Computed values

- VPtGa (F-43m): SCAN formation energy -0.75 eV per atom
- Cd₅SSe₄ (I4̄): vdW-DF-cx (remark: doubtful: it includes the strain energy of another functional's geometry) formation energy -0.59 eV per atom
- Ta2Ti3Ir (R-3m): SCAN+rVV10 formation energy -0.43 eV per atom
- CuSbSn (F4̄3m): r2SCAN formation energy 0.11 eV per atom
- CuCaPN (P4/nmm): MACE-MPA-0 (machine-learned potential) formation energy -0.77 eV per atom
- CoB (cobalt monoboride) (Pnma): RPA@r2SCAN formation energy -0.24 eV per atom
- TaWGe₂Si₂ (Amm2): PET-OMat-S (machine-learned potential) formation energy -0.18 eV per atom
- TiNi₅ intermetallic (Cmmm): HSE06 formation energy -0.17 eV per atom
- WCoPt intermetallic (Imm2): HSE06 formation energy 0.12 eV per atom
- AgIrS2 (R-3m): PBEsol formation energy -0.32 eV per atom
- Zr₂TaC₃ (zirconium tantalum carbide) (P3̄m1): RPA@r2SCAN (remark: doubtful: it includes the strain energy of another functional's geometry) formation energy -0.95 eV per atom
- InGaB2N4 (I-42m): PBEsol formation energy -0.36 eV per atom
- ScPdZnSn intermetallic (F4̄3m): PET-MAD-S 1.6 (machine-learned potential) formation energy -0.57 eV per atom
- SrCaSnO₄ (strontium calcium tin oxide) (Pmc2₁): MACE-MPA-0 (machine-learned potential) formation energy -2.57 eV per atom
- ZrNbAl6 (Cmmm): LDA formation energy -0.46 eV per atom
- TaAu₃ intermetallic (I4/mmm): SevenNet-l3i5 (machine-learned potential) formation energy 0.06 eV per atom
- IrCo₃Si₄ (iridium cobalt silicide) (R3): HSE06 (remark: doubtful: it includes the strain energy of another functional's geometry) formation energy -0.45 eV per atom
- Sc₂O₂ClI (P4mm): PBEsol formation energy -2.82 eV per atom
- Rh₅Pb₃ intermetallic (Cmmm): HSE06 formation energy -0.17 eV per atom
- Cs₃GaF₆ (cesium gallium fluoride) (P1̄): r2SCAN formation energy -3.04 eV per atom
- Ba₃MgCd₂O₆ (barium magnesium cadmium oxide) (C2): MACE-MPA-0+D3(BJ) (machine-learned potential) formation energy -2.21 eV per atom
- Rb2CuAgZn2Se4 (C2/m): r2SCAN formation energy -0.84 eV per atom
- TaAlSi (tantalum aluminum silicide) (Fdd2): optB88-vdW formation energy -0.28 eV per atom
- VTi₂GeSi₅ (C2): LDA formation energy -0.58 eV per atom